Computed values

Ti3AgN in Pm-3m / r2SCAN meta-GGA / volume-normalized absorption cross section of a small nanosphere in water (400–700 nm): 15 μm²/μm³ / volume-normalized absorption cross section of a small nanosphere in water (700–1350 nm): 4.0 μm²/μm³